Q: What does HSE06 on r²SCAN geometries give for a Ga atom (bonded to 4 O; 3.37 Å from the defect) at interstitial H (charge -1; as H on metal; nearest metals Ga at 1.6 Å, In at 2.5 Å, In at 2.8 Å, In at 3.0 Å and Ga at 3.2 Å) in amorphous In-Ga oxide (In:Ga = 2:1) (remark: such values missed their lab check; a learned potential made the glass; usually not the lowest form at this charge)?
A: The NQCC C_Q for Ga-71 is 28.3 MHz.

Task: estimate the r²SCAN on HSE06 geometries result for the $\mathrm{Mg_{Ga}}$–$\mathrm{In_{Ga}}$ complex in α-GaN (charge 0, spin 1/2, about C1 symmetry, nucleus: Ga with 4 N at 1.91 to 1.96 Å, 1.91 Å from the atom with the most spin, the 2nd highest in isotropic coupling's size of 3 such) (remark: may not be the lowest state of this charge; the cell is far too small for this state; sensitive to the k-mesh; the isotropic part lacks core polarization; in a test radical the isotropic part was over 25% off the all-electron value).
Answer: ⁶⁹Ga isotropic hyperfine coupling -29.5 MHz and b(⁶⁹Ga) (axial hf term, A∥ = a + 2b) 1.00 MHz

Q: What does r²SCAN molecular dynamics give for the recoil ejection of HfF from the surface of fluorinated monoclinic HfO2(001), with 7.6 bridging F per nm², then modified (added HF: 0.9 per nm²) (kick along the outward normal to the group HfF as a whole, which has 4 Hf-O and 2 Hf-F bonds to the surface and whose Hf lies 1.74 Å below the highest atom, 1.06 nm² cell at 0 K, one trajectory after a recoil of 14.12 eV, the departing fragment being the kicked atoms with any ligands that hung on them, less any that have broken away) (remark: may be off, as the trajectory didn't conserve energy well)?
A: The F$_{max}$, restoring force on the departing fragment is 5.17 eV/Å and the rise of the leaving fragment at the point of greatest force pulling it back is 1.75 Å.

Q: What does DD-PBE0 on HSE06 geometries give for C on O's site next to Ca on Al's site in α-Al2O3 (R-3c) (charge 0, spin 1/2, about C1 symmetry, nucleus: Al with 5 O at 1.77 to 2.20 Å and 1 C at 1.94 Å, 1.94 Å from the atom with the most spin) (remark: this charge is never the stable one)?
A: The ²⁷Al quadrupolar coupling constant is -8.75 MHz and the spin-up minus spin-down electron count in the atom's Voronoi cell is 0.044 electrons.

Task: estimate the DD-RSH-CAM result for the $\mathrm{Li_{i}}$ defect in rhombohedral AlLaO$_{3}$ (remark: this charge state isn't settled).
Answer: d$_{min}$(Li–O), q = +1 1.86 Å and d$_{min}$(Li–O), q = 0 1.87 Å

Q: What does PBEsol ΔSCF on r²SCAN+rVV10 geometries give for a C atom (in C4O4W; bonded to O and W, and to 2 W of the surface) of the adsorbed product of the step W(CO)5* → W(CO)4* + CO* (earlier: W(CO)6 dissociates at its bond to CO) on pristine W(110) (coverage 0.88 per nm²) (remark: its lab check passed, but had no case like this; the product may have lower forms)?
A: The BE(C 1s) relative to the Fermi edge with single-line experimental calibration is 284.69 eV.

Task: estimate the rev-vdW-DF2 result for the decomposition of surface-bound CH$_{4}$ to surface-bound CH$_{3}$ and hydrogen adatom on Rh(100).
Answer: stretched C-H bond length in the TS geometry (bond breaking) 1.53 Å, modulus of the imaginary harmonic frequency of the transition structure on a rigid slab 814 cm^-1, Q$_{ads}$^TS (Bader, net) -0.04 e and ΔE$_{ZPE}$‡ for the forward reaction -0.12 eV

Q: What does RPBE give for boundary diffusion of Cl in fcc Cu along the Σ11 (113)[1-10] symmetric tilt boundary (remark: the same calculation in r2SCAN missed its lab check)?
A: The activation energy Q for diffusion parallel to [1-10], incl. any defect formation is 0.99 eV, the activation energy Q for diffusion parallel to [33-2], incl. any defect formation is 1.19 eV, the change in diffusion activation energy from bulk to boundary (direction of lowest activation energy) is -0.26 eV and the Q$_{gb}$,min − Q$_{bulk}$ + E$_{seg}$ is -0.68 eV.

Q: What does r2SCAN meta-GGA give for a Zn atom (bonded to 3 O at 1.88 to 1.95 Å) in amorphous Ga-Zn oxide (Ga:Zn = 1:2) (defect-free, quenched sample 4) (remark: such values missed their lab check; a learned potential made the glass)?
A: The C_Q (e²qQ/h) of ⁶⁷Zn is 52.3 MHz and the EFG asymmetry parameter η is 0.31.

Q: What does r2SCAN meta-GGA give for Ar at the coincidence interface of Mo(110) with bcc Ta(110) (one solute atom per 0.63 nm², matched at 9:8 surface cells, rotated by 19.5°, Ta strained by 1.1% and 1.1%) (remark: not checked against measurements; an idealized interface, with no sites tried inside the Ta; an atom of the conductor has entered the other material)?
A: The free-surface segregation energy of a solute from a substitutional site in bulk Mo to the Mo fracture surface (negative if bound) is -9.65 eV.

Q: What does r2SCAN meta-GGA give for hydrogen interstitial (H_i) in amorphous SnO$_{2}$ (156-atom sample no. 1) (remark: a learned potential made the glass; not checked against measurements)?
A: The mean ΔE over all O sites (reference: most stable form found), charge +1 is 1.02 eV and the standard deviation of the energy over all O sites, charge +1 is 0.49 eV.

Q: What does RPBE//rev-vdW-DF2 give for Mo(HI)NI adsorbed on Mo/N-terminated β-Mo2N(001) (remark: the same calculation in rev-vdW-DF2 missed its lab check; some starts fell apart, so it may be short-lived)?
A: The formation energy relative to Mo(s), HI(g), NH$_{3}$(g) and H$_{2}$(g) is -0.08 eV.

Q: What does PBE0-D3(BJ)/SMD//B3LYP-D4 with 12 explicit outer waters give for aqueous [WO$_{2}$F$_{2}$(OH)$_{2}$]²⁻ + e⁻ → [WO$_{2}$F$_{2}$(OH)$_{2}$]³⁻ (remark: the method's mean absolute error on like measurements is 0.19 V; a structure keeps a stray imaginary mode)?
A: The standard reduction potential vs. SHE is -1.49 V.

Q: What does r²SCAN+rVV10 give for a free-standing (101) film of 6 cation layers cut from anatase (I41/amd) TiO2 (2×1 cell, bare, doped with 2 Dy for Ti and 1 O vacancy per 39 Å² cell, dopants in the middle layers) (remark: not checked against measurements)?
A: The average effective coordination number (ECN) of dysprosium atoms is 5.55, the mean Dy bond distance is 2.244 Å, the mean Bader charge q$_{B}$ of dysprosium is 2.14 e, the closest Dy···Dy contact distance is 3.46 Å, the nearest oxygen vacancy–dysprosium distance is 0.95 Å and the bond-vector change averaged over bonds far from the dopants is 0.05 Å.

Task: estimate the PBEsol on r²SCAN+rVV10 geometries result for a shorted capacitor of polar (Pca21) Hf0.5Zr0.5O2 (111) between Rh(111) electrodes (6 cation planes thick, ordered alloy, fcc Rh strained to fit the film, abrupt single-domain model, polarization counted from cubic fluorite, polarized from bottom to top, with one O vacancy just above cation plane 4 from the bottom (by its place in the cubic fluorite), on a site that is fourfold in the bulk, one per 45 Å², neutral cell) (remark: not checked against measurements).
Answer: E$_{f}$(vacancy) (vs. O$_{2}$ at 0 K, uncorrected) 5.93 eV

Q: What does RPBE//r²SCAN+rVV10 give for the etch step HF(g) → F (on 1 Ga) + H (on 1 Sb) (HF splitting its H-F bond, starting over Ga and Sb) on uncovered GaSb (110) crystal face (1.58 nm² cell) (remark: not checked against measurements)?
A: The activation energy E$_{a}$ with respect to the adsorbed reactant state is 0.53 eV, the TS energy relative to isolated reactants is 0.36 eV and the energy barrier for the reverse reaction is 0.49 eV.